TaIr2 [Cmcm] by DFT-r2SCAN -> G 135 GPa, elastic modulus (E) 353 GPa
Co4TmB [P6/mmm] by DFT-r2SCAN -> G 80 GPa, elastic modulus (E) 208 GPa
CuSbSe [Pmn21] by DFT-r2SCAN -> G 22 GPa, elastic modulus (E) 60 GPa
WZrLi2O6 [R3] by DFT-r2SCAN -> G 78 GPa, elastic modulus (E) 192 GPa
Sc5Pt2Pb [I4/mcm], no spin by DFT-r2SCAN -> G 20.1 GPa, elastic modulus (E) 55.2 GPa
BaPtBi [P-6m2] by DFT-PBEsol -> G 18 GPa, elastic modulus (E) 49 GPa
HfSe5 [Cmcm] by r2SCAN+rVV10 -> G 15 GPa, elastic modulus (E) 40 GPa
AlCdCuTe3 [Cm] by r2SCAN+rVV10 -> G 21 GPa, elastic modulus (E) 56 GPa